First-principles data

* KCuTe2 (P4/nmm), wavelength: 633, thickness: 10: r²SCAN minimum plasma energy over polarizations 0.18 eV, spectral width of the transparent region above the lowest plasmon frequency 0.48 eV, spectral reflectance at 633 nm 66 %, quasi-static Q$_{LSPR}$ (−ε$_1$/ε$_2$) at 633 nm 2.24, lightness L* 76, a* value 11
* HoOI (P4/nmm): r2SCAN+D4 static dielectric constant 12
* LiTlSe (P4/nmm): LDA, of the electrons alone RI 3.144, birefringence 0.315
* Ba$_2$YbPt$_2$ (P-3m1): r²SCAN (remark: the magnetic order is undecided) net magnetization 0.0 μ_B/atom
* CH$_3$NH$_3$SnI$_3$ (R3m): r2SCAN+rVV10 net magnetization 0.0 μ_B/atom
* ReTc$_2$C (P-6m2): r²SCAN ω$_{log}$ 26.3 meV, intrinsic London penetration depth calculated with r²SCAN 45 nm, r2SCAN superconducting coherence length in the clean limit 624 nm, λ⟨ω²⟩ (r2SCAN) 528 meV²
* Li$_5$Pt$_4$ (P-3m1): PBEsol lowest Drude plasma frequency in any crystal direction 2.38 eV, largest principal value of the plasma frequency tensor 7.65 eV, square root of the Fermi-surface average of v_F² 8.43 10⁵ m/s, ρλ product 10.6 10⁻¹⁶ Ω m², ρλ along the best axis 7.5 10⁻¹⁶ Ω m², ρ$_{0λ}$ along the worst transport axis 58.7 10⁻¹⁶ Ω m²
* Zr$_3$F$_{11}$ (C2): r²SCAN net magnetization 0.1 μ_B/atom